Calculated properties

In the lab, FeO(OH) (goethite (α), Pnma) shows a formation enthalpy of -559.3 kJ/mol (298 K). Within r²SCAN+U, FeO(OH) (iron oxyhydroxide) [Cm] is found to have a ΔEf of -1.35 eV/atom. LaNO2Zr [P212121] was studied in HSE06+D3, where its ΔEf equals -3.00 eV/atom. CsFe4Sb12 [Im-3] was studied in r²SCAN, where its ΔEf equals 0.00 eV/atom. As measured, Pd(CN)2 (phase not stated) has a formation enthalpy of 218 kJ/mol (298 K). Within r²SCAN+rVV10, Pd(CN)2 [Fdd2] is found to have a ΔEf of 0.38 eV/atom. Within HSE, Li2CdO2 [Fdd2] is found to have a ΔEf of -1.50 eV/atom. Mn2O4Y [I41/a] was studied in r²SCAN, where its ΔEf equals -2.68 eV/atom. Ba4CoO11Ti3 [I4mm] was studied in r²SCAN, where its ΔEf equals -3.08 eV/atom. Bi3Rh2Sb3 [R-3] was studied in GGA-PBE, where its ΔEf equals -0.25 eV/atom. Ca2CoO4 [Pnma] was studied in HSE, where its ΔEf equals -2.20 eV/atom. Within r²SCAN+rVV10, Zr2IBrCl2 [P-1] is found to have a ΔEf of -1.64 eV/atom. Within HSE, CsNiCl3 (cesium nickel chloride) [P63/mmc] is found to have a ΔEf of -1.66 eV/atom. Within r²SCAN+rVV10, orthorhombic MnNiSi is found to have a ΔEf of -0.54 eV/atom.